* (2-1-13)-oriented AlCaNaTeO₆ surface in R3: r²SCAN (remark: may be polar) specific surface energy 1.56 J/m^2
* GaPt₂Si in P2₁/m, slab: large: RPBE (remark: −0.09 eV on another face) DFT-RPBE adsorption energy of atomic hydrogen minus that of CO 0.25 eV